Calculated properties

Q: What does ωB97M-V//PBE0-D3(BJ) give for the gas-phase reaction NiCl2 + SiH4 → NiHCl + SiH3Cl (remark: not checked against measurements; the program warned about an electronic state)?
A: The reaction enthalpy at 298 K is 59.2 kJ/mol, the Gibbs energy of reaction at 298 K and 1 bar is 50 kJ/mol, the Gibbs energy of reaction at 500 K and 1 bar is 43 kJ/mol and the Gibbs energy of reaction at 700 K and 1 bar is 35 kJ/mol.

Task: estimate the ωB97M-V//ωB97X-D3(BJ) result for the gas-phase silylation MoBr4 + Si2H6 → Mo(SiH3)Br3 + SiH3Br (remark: not checked against measurements).
Answer: reaction enthalpy at 298 K -4.7 kJ/mol, Gibbs energy of reaction at 100 °C and 1 bar -9.8 kJ/mol, Gibbs energy of reaction at 200 °C and 1 bar -11.3 kJ/mol, Gibbs energy of reaction at 300 °C and 1 bar -12.8 kJ/mol and Gibbs energy of reaction at 400 °C and 1 bar -14.2 kJ/mol

Q: What does ωB97M-V//PBE0-D3(BJ) give for the gas-phase reaction GaH2(NEt2) → GaH3 + EtN=CHMe (remark: not checked against measurements)?
A: The reaction enthalpy at 298 K is 120.6 kJ/mol, the Gibbs energy of reaction at 298 K and 1 bar is 73 kJ/mol, the Gibbs energy of reaction at 500 K and 1 bar is 39 kJ/mol and the Gibbs energy of reaction at 700 K and 1 bar is 6 kJ/mol.

Q: What does CCSD(T)//PBE0-D3(BJ) give for the gas-phase reaction InMe2(OiPr) → InMe2(OH) + propene (remark: not checked against measurements)?
A: The reaction enthalpy at 298 K is 56.9 kJ/mol.

Q: What does CCSD(T)//ωB97X-D3(BJ) give for the gas-phase oxidative addition IrCp + SiH4 → IrH(SiH3)Cp (remark: the same calculation in ωB97M-V missed its lab check on transition metals' reaction enthalpies; strong spin-orbit coupling is left out)?
A: The reaction enthalpy at 298 K is -310.6 kJ/mol.

Q: What does rev-vdW-DF2//PBE0-D3(BJ) give for the gas-phase reaction Pt(MeCp)(CH3)3 → Pt(CH3)2 + cyclo[C(CH3)CH(CH3)CHCHCH] (remark: not checked against measurements)?
A: The reaction enthalpy at 298 K is 129.5 kJ/mol.

Task: estimate the CCSD(T)//ωB97X-D3(BJ) result for MoO₂F₂ + BH₃ → MoH(O)₂F + BH₂F (gas-phase ligand exchange) (remark: not checked against measurements).
Answer: reaction enthalpy at 298 K -27.9 kJ/mol

Task: estimate the CCSD(T)//ωB97X-D3(BJ) result for the silylation channel of the gas-phase Nb(CH₃)₃Cl₂ + SiH₄ reaction leading to Nb(SiH₃)(CH₃)₃Cl + HCl (remark: not checked against measurements).
Answer: reaction enthalpy at 298 K 156.4 kJ/mol